r2SCAN run on Pd (palladium) (space group #225), bound vacancy–oxygen pair, O next to 3 Pd (remark: not checked against measurements; run without spin, though r2SCAN would give the crystal moments) finished: interstitial O–vacancy binding energy without zero-point correction (positive = attractive) = 0.76 eV, interstitial O–vacancy binding energy including zero-point energy (positive = attractive) = 0.78 eV
PBE0-D3(BJ)//ωB97X-D3(BJ) run on the gas-phase dissociative ionization e⁻ + MgH(NMe2) → Mg(NMe2)⁺ + H + 2 e⁻ (remark: not checked against measurements; a ground state's spin is unsure) finished: thermodynamic threshold (T = 0 K) = 9.55 eV
r2SCAN on r2SCAN+rVV10 geometries run on vacuum-separated Hf0.5Zr0.5O2 (100) slab containing 2 cation planes and constructed from the non-centrosymmetric orthorhombic structure (space group Pca2_1), polar axis c, Hf and Zr in alternate planes, with 2 H2O taken up on each face per 26 Å² cell (remark: not checked against measurements) finished: ΔE vs. bulk m-phase (P21/c) and free H2O at 0 K = -38.2 meV per cation, energy of the parent bulk crystal relative to the bulk monoclinic (P21/c) phase = 54.6 meV per cation
r2SCAN-D4//ωB97X-D3(BJ) run on gas-phase dissociative ionization e⁻ + GeMe3(OCH2CF3) → GeMe2(OCH2CF3) + CH3⁺ + 2 e⁻ (remark: not checked against measurements) finished: thermodynamic threshold (T = 0 K) = 13.29 eV
r2SCAN ΔSCF on r2SCAN+rVV10 geometries run on hydroxyl-covered monoclinic HfO2(001) with a bridging OH density of 7.6 × 10¹⁴ cm⁻², C atom (in C9H24HfN3; bonded to 3 H and C; one of 3 alike) of the adsorbed product of the step O-H* + Hf(NEtMe)4 → O-Hf(NEtMe)3* + HNEtMe, coverage 0.95 per nm² (remark: its lab check passed, but had no case like this; the product may have lower forms) finished: E_B(C 1s) (adsorbate-free surface E_vac = 0, calibrated to one experimental line) = 289.71 eV
r2SCAN run on TaN (tantalum nitride) (space group #187), WC-type structure, in biaxial tension in (10-10), equal strains in the plane, free along its normal finished: strain energy at 12% biaxial strain = 585.1 meV atom⁻¹, strain energy at 14% biaxial strain = 750.0 meV atom⁻¹, strain energy at 16% biaxial strain = 919.5 meV atom⁻¹, strain energy at 17% biaxial strain = 1004.1 meV atom⁻¹, strain energy at 18% biaxial strain = 1085.4 meV atom⁻¹
r2SCAN+rVV10 run on Mg/Hf co-substituted wurtzite GaN with cation-site fractions of 8.33% Mg and 8.33% Hf, stress-free, one quasi-random Ga40Mg4Hf4N48 cell finished: mean Born effective charge of nitrogen at right angles to the c axis = -2.66 e, mean transverse (Born) effective charge Z*_T of N for displacement and polarization along c = -2.83 e
r2SCAN ΔSCF on HSE06 geometries run on Al2O3 on InGa3Zn2O8 (both amorphous), Zn atom (bonded to 3 O at 1.87 to 1.98 Å; 3.3 Å into the amorphous InGa3Zn2O8 from the interface) in a stack (remark: atoms' shifts narrowly missed their lab check; one small model of the interface) finished: zinc 2p binding energy minus its average over the interior of the amorphous InGa3Zn2O8 layer = 0.03 eV
r2SCAN-D4//ωB97X-D3(BJ) run on the gas-phase dissociation BCl(OMe) → BCl + OCH3 (remark: not checked against measurements) finished: D_0 = 4.32 eV
HSE06-D3//r2SCAN+rVV10 run on AlMe3 adsorbed on GaN(0001), with NH2 on three in four of the top Ga atoms and NH3 on the rest, coverage 0.95 per nm², intact (remark: not checked against measurements; the slab has an unscreened polarization field) finished: binding energy relative to ½ Al2Me6(g) (negative = more stable than the free dimer) = -0.65 eV
r2SCAN+rVV10 run on clean Cu(111) surface, reaction Ru(tmm)(CO)3 → Ru(tmm)(CO)2* + CO* (Ru(tmm)(CO)3 = tricarbonyl(trimethylenemethane)ruthenium) at a full inhibitor layer of pivalic acid (bound by tBuCOOH → C5H9O2* + ½ H2; 3.4 per nm²), less one molecule per cell,, 1.48 nm² cell (remark: an unconfirmed saddle; the inhibitors move aside, over an unknown barrier) finished: atoms-in-molecules (AIM) charge of the reacting Cu atom at the transition state = 0.14 e, atoms-in-molecules (AIM) charge of the reacting Ru atom at the transition state = 0.61 e, atoms-in-molecules (AIM) charge of the reacting C atom at the transition state = 0.76 e
LDA run on Ca-doped polar orthorhombic HfO2 (Pca2₁) with Ca on 3.12% of cation sites and charge-compensating vacancies on 1.56% of O sites, (001) film at +2% biaxial strain, one quasi-random Hf31CaO63 cell, single domain, axis 1 the long one and 3 along the polarization as counted from fluorite (remark: not checked against measurements) finished: C44 = 87 GPa, C55 = 79 GPa, C66 = 112 GPa
PBEsol run on InGaZnO4 (IGZO) (space group #10), H_i center, with its cations ordered, in the lowest form on its migration path (remark: a rival form or path lies close; not checked against measurements) finished: relaxation volume for q = +1, E_F at the VBM = 5.9 Å3, trace of the relaxation volume tensor for q = +1, E_F at the CBM = 9.3 Å3
ωB97M-V//r2SCAN+rVV10 run on LaF3(0001) slab, reaction La* + 3 F* + THF(g) → La vacancy + LaF3(THF)(g) at a top La atom (originally bonded to 9 F), 1.33 nm² cell (remark: not checked against measurements) finished: total reaction energy per atom removed = 5.43 eV
PBE0-D3(BJ)//ωB97X-D3(BJ) run on gaseous SiEtCl, name: chloro(ethyl)silicon (remark: not checked against measurements) finished: vertical ionization potential = 8.60 eV, adiabatic ionization potential = 8.19 eV, electron affinity (vertical) = 0.80 eV, vertical photodetachment energy of the anion = 1.17 eV
transition-state theory on rev-vdW-DF2//r2SCAN+rVV10 run on bare W(110), reaction Hf(OtBu)4 → Hf(OtBu)3* + OtBu* (Hf(OtBu)4 = tetrakis(tert-butoxo)hafnium) at a full inhibitor layer of 3-hexyne (bound by hexyne → C6H9* + ½ H2; 3.4 per nm²), less one molecule per cell,, 1.48 nm² cell, gas at 10 Pa (remark: not checked against measurements; its electronic state is in doubt; with estimated vibrations) finished: log10 of the forward rate constant from the adsorbed state (s⁻¹) at 250 °C = -16.0
rev-vdW-DF2 run on H2O adsorbed on Si-terminated TiSi2(111) (Strukturbericht C54) finished: minimum bond length from adsorbed-species oxygen to surface titanium = 2.40 angstrom, d(O–H) in the adsorbate = 0.98 angstrom
optB88-vdW//rev-vdW-DF2 run on reaction AlCpCl* → Al(Cp)* + Cl* on Al/Sc-terminated Al3Sc(111) (remark: the same calculation in rev-vdW-DF2 missed its lab check) finished: activation energy (E_a) relative to the adsorbed reactant state = 0.20 eV
scalar-relativistic PBE0 run on isolated system of one neutral krypton atom and one neutral bismuth atom, lowest electronic state found, relative to the separate atoms (remark: not checked against measurements) finished: V(r = 0.8 Å) = 700.7 eV, V(r = 0.9 Å) = 437.0 eV, V(r = 1 Å) = 280.1 eV
r2SCAN+rVV10 run on P42/nmc tetragonal HfO2:N (6.25% of anion sites) with charge-compensating V_O (3.12% of O sites), stress-free, Hf32O58N4 cell (remark: the tetragonal cell is distorted, and is tetragonal only on average) finished: average effective coordination number of Hf = 6.7, mean bond length around Hf = 2.142 angstrom, average effective coordination number of O = 3.5, mean bond length around O = 2.142 angstrom, average effective coordination number of N = 3.9, mean bond length around N = 2.166 angstrom
optB86b-vdW run on stack of α-In2Se3-type Ga2Se3 (fourfold side up), α-In2Se3-type Ga2Se3 (fourfold side down) and α-In2Se3-type Ga2Se3 (fourfold side up) (bottom to top) in AcBbA BcCaB CbAaC stacking, sites lettered from the bottom, anions in capitals (remark: not checked against measurements) finished: lattice constant a (taken from the isolated layer and kept fixed) = 3.800 angstrom, interlayer binding energy per unit area per interface = 19.72 meV/Å², change in electrostatic potential from the bottom vacuum to the top vacuum = 1148.4 mV, out-of-plane polarization P_2D (positive upward) = 10.168 pC/m
r2SCAN + T-matrix and Boltzmann transport run on corundum (alumina), Y_Al center, neutral, 1e20 defects/cm³ (remark: this method missed its lab check) finished: mean defect-induced phonon scattering rate at 2 THz = 1.3 ns⁻¹, mean defect-induced phonon scattering rate at 3 THz = 18 ns⁻¹, mean defect-induced phonon scattering rate at 4 THz = 230 ns⁻¹, mean defect-induced phonon scattering rate at 6 THz = 140 ns⁻¹, mean defect-induced phonon scattering rate at 8 THz = 120 ns⁻¹, mean defect-induced phonon scattering rate at 12 THz = 160 ns⁻¹
RPBE on r2SCAN geometries run on Ti3SiC2 (space group P63/mmc), interstitial Ru (remark: not checked against measurements) finished: solution energy of Ru relative to bulk Ru = 0.67 eV
LDA run on wurtzite GaN with Y on 33.3% of the cation sites, (0001) film at +2% biaxial strain, one quasi-random Ga32Y16N48 cell, uniform polarization reversal through the layered hexagonal structure finished: half the switched polarization along c = 96.5 μC/cm2